hybrid DFT (HSE06) predicts that CaMgCu₂As₂ (No. 164) has a computed E_gap of 0.4 eV.
DFT (r2SCAN) predicts that Ga₂SbP₂As (No. 25) has an electronic density of states near the Fermi level (within about 0.4 eV) of 0.378 states/eV per atom.
DFT (r2SCAN) predicts that Fe₃Si₂ (No. 166) (ε_biax = -2.25% in the (0001) plane) has a net magnetic moment μ of 1.2 μB per atom.
HSE06+D3(BJ) predicts that Hf2SnSSe5 (Cm) has a computed E_gap of 0.7 eV.
DFT (PBEsol) gives CsUO₃Br (No. 11) (remark: without LO-TO splitting) a highest-frequency Γ mode without LO–TO splitting of 818 cm⁻¹.
WC predicts that Co2NiAl4 (R-3m) (remark: doubtful: it includes the strain energy of another functional's geometry) has an E_form of -0.5 eV/atom.
GLLB-SC gives C₂CdN₂ (No. 136) a CBM effective mass of 1.03 m0.
revTPSS gives CdGeN₂ (No. 166) an average volume per atom of 16 Å³ per atom.
DFT (r2SCAN) predicts that In₆WO₁₂ (No. 148) (uniaxially strained by +3.6% along [0001]) has a CBM effective mass of 0.26 m0.
AM05 gives FePt₅ (No. 123) (magnetic ordering: 120° spiral) a computed E_gap of 0.0 eV.
optB88-vdW predicts that In5SbS9 (P31m) (remark: doubtful: it includes the strain energy of another functional's geometry) has an E_form of -0.6 eV/atom.
SevenNet-0 (machine-learned potential) gives LaYNi4Ga2 (P-6m2) (+3.6% biaxial strain in the (0001) plane, other dimensions held) a strain energy of 26.30 meV per atom and an average in-plane stress (σxx + σyy)/2 (tensile > 0) of 6.340 GPa.
B3PW91 gives UO2Br (Cmcm) (+1.6% uniaxial strain along [100]) (remark: doubtful) a computed E_gap of 2.6 eV.
DFT-LDA gives PtPdSe₃S (No. 8) (remark: doubtful: the cells may differ in a second way, such as a distortion that only some of them made, so their differences needn't come from the stated change) a computed E_gap of 0.0 eV.
DFT (PBEsol) predicts that CsNbS₂ (No. 187) has a wavenumber of the lowest-lying optical phonon at the Brillouin zone centre (negative if imaginary) of 73.80 cm⁻¹.
DFT (r2SCAN) predicts that scheelite-type BaMoO4 (I41/a) (+3% uniaxial strain along [100], other dimensions held) has a computed Eg (direct) of 4.413 eV. As measured, unstrained BaMoO4 (scheelite, I41/a) has an optical gap of 4.3 eV (powder, solid-state synthesis at 900 C, crystallite size 154 nm, UV-Vis absorption).
PET-OMat-S (machine-learned potential) predicts that FeCu4CoAl6 (Amm2) (remark: without LO-TO splitting) has a highest-frequency Γ mode without LO–TO splitting of 356 cm⁻¹.
hybrid DFT (HSE06) gives CrPt₁₂Zn₃ (No. 123) an electronic density of states near the Fermi level (within about 0.4 eV) of 0.574 states/eV per atom, a spin polarisation in the vicinity of the Fermi level of 3.62 % and a highest spin magnetic moment among all atomic sites of 3.036 μ_B.
hybrid DFT (HSE06) predicts that ZnAl₂GeN₄ (No. 121) has an average volume per atom of 11 Å³ per atom.
DFT (r2SCAN) predicts that KAlSeTe (P21) has a density ρ of 3.508 g/cm³, a mean nearest-neighbour (NN) spacing of 2.669 Å, a length of lattice vector a of 7.461 Å, a unit-cell parameter b of 7.379 Å, a cell parameter along the c axis of 9.392 Å and a β (conventional cell) of 93.33 degrees.
vdW-DF3-opt2 gives Rb₂NbBr₂I₄ (No. 139) an E_form of -1.4 eV/atom.
DFT-LDA gives C₄H₇BrINS₂ (No. 9) (pressurized to 6 GPa) a computed Eg (direct) of 2.233 eV.
DFT (PBEsol) predicts that Ti₇Ge₄ (No. 166) has an E_form of -0.6 eV/atom.
PET-OMat-S (machine-learned potential) gives BiTe (No. 225) (ε_biax = +1.5% in the (001) plane) a strain energy of 3.505 meV per atom and an average in-plane stress (σxx + σyy)/2 (tensile > 0) of 0.952 GPa.